band alignment (HSE06, as a correction to r²SCAN) predicts that the (001) surface of Zn2GeO4 (space group P4122) (against: GaN) has a barrier height for electron injection from GaN (HSE06) of -0.37 eV, a hole barrier height Φh from GaN (HSE06) of 0.89 eV and a HSE06 limiting barrier height from GaN at the most stable surface of -0.37 eV. band alignment (HSE06, as a correction to r²SCAN) predicts that the (10-1) surface of La2B4O9 (space group P-1) (remark: about 1.4 eV more on a face of like energy) has a barrier height for electron injection from GaN (HSE06) of 2.10 eV.